First-principles data

* TiVAs (P4/nmm, #129), (100) face, 8.9 Å film: MS0 work function 3.89 eV
* Au2Ag3, slab cut parallel to the (0001) plane, about 12 Å thick ({111} on the underlying cubic axes), with Pd for the outermost Ag: DFT-r2SCAN work function 5.19 eV
* NiZnAs (P4/nmm), (001) surface, 22.1 Å film: DFT-r2SCAN work function 4.52 eV
* Ti4SnC2P (P-6m2, #187), (11-20) face, 6.3 Å film: DFT-HSE06 work function 3.68 eV
* Ti6C5, slab cut parallel to the (110) plane, about 9 Å thick, with Hf for the outermost Ti: DFT-r2SCAN work function 2.49 eV
* WPd5Cu4 (P4/mmm, #123), (110) face, 3.9 Å film: DFT-r2SCAN work function 4.87 eV
* Hf4IrAu (P4/mmm, #123), (110) face, 9.1 Å film: MS1 work function 3.90 eV
* CoPtNi2Si5 (P3m1, #156), (11-20) face, 5.6 Å film: DFT-HSE06 work function 4.69 eV
* Zr4IrGa (I422, #97), (100) face, 6.6 Å film: DFT-PBEsol work function 3.54 eV
* HfIrSn (F-43m, #216), (110) face, 8.9 Å film: mBEEF work function 4.20 eV
* NbWSi2C4 (P3m1, #156), (11-20) face, 6.3 Å film: HISS work function 4.36 eV
* TaRu3Al2 (P4/mmm, #123), (110) face, 8.7 Å film: rVV10 work function 4.89 eV
* YbPb3, slab cut parallel to the (111) plane, about 8 Å thick, with In for the outermost Pb: DFT-r2SCAN work function 3.71 eV
* Ti3Rh (Cmcm), (001) surface, 17.5 Å film: r²SCAN+SOC work function 4.24 eV
* Au3Cu (Pmmn), (001) surface, 9.8 Å film: HSE12s work function 4.96 eV
* Ta5WC6 (C2/m, #12), (110) face, 8.9 Å film: r²SCAN+SOC work function 3.85 eV
* BaSr2Zn, slab cut parallel to the (110) plane, about 8 Å thick (on the ordered crystal's own axes), with Ca for the outermost Ba: DFT-PBEsol work function 2.69 eV
* AgCuNiSn (Ama2), (100) surface, 8.7 Å film: DFT (LDA) work function 4.86 eV
* Ca4Al2N, slab cut parallel to the (110) plane, about 8 Å thick (on the ordered crystal's own axes), with Ba for the outermost Ca: MGGAC work function 2.19 eV
* LaIrGe (P213, #198), (001) face, 9.7 Å film: DFT-r2SCAN work function 3.45 eV
* TaNb2O6 (P42/mnm), (001) surface, 17.5 Å film: DFT-r2SCAN work function 3.17 eV
* VPdTe4, Fe substituting for vanadium (Fe_V) in a sheet, 1 in 6: DFT-r2SCAN (remark: doubtful) work function 4.76 eV
* PtPdNi2 (R3m, #160), (11-20) face, 5.3 Å film: DFT-HSE06 work function 4.56 eV
* Zr6CuAs2, (10-10) film, about 13 Å thick (on the ordered crystal's own axes), with Nb for the outermost Zr: DFT-HSE06 (remark: doubtful) work function 3.73 eV
* Fe3Ni8 (C2/m, #12), (001) face, 8.6 Å film: DFT-PBEsol work function 4.49 eV
* Sc2Sb2Se3Te3, Pb substituting for Sb (PbSb) (3-fold site) in a sheet, 25% Pb: DFT-r2SCAN (remark: doubtful) work function 5.17 eV
* Ir4Zn5 (I4/mmm, #139), (110) face, 22.5 Å film: HSEsol work function 5.18 eV
* RuPt4Pd3 (I4/mmm, #139), (100) face, 3.9 Å film: DFT-HSE06 work function 5.41 eV
* TiNbMnRu (F-43m), (110) surface, 8.6 Å film: HISS (remark: doubtful: a missing or small moment may come from starting with too little spin, or none) work function 4.61 eV
* SrRh2Zn, slab cut parallel to the (11-20) plane, about 11 Å thick (on the ordered crystal's own axes): DFT-PBEsol work function 3.86 eV
* In3AsS2 (Immm, #71), (010) face, 11.1 Å film: DFT-r2SCAN work function 3.90 eV
* Sc5MnCu4 (P4/mmm, #123), (110) face, 6.7 Å film: DFT-HSE06 work function 3.37 eV